SG4 predicts that Ga$_{5}$P$_{4}$Sb (space group R3m, rhombohedral) (P = 3 GPa) has a lowest ω$_{opt}$(Γ) (< 0 if imaginary) of 35.67 cm^-1.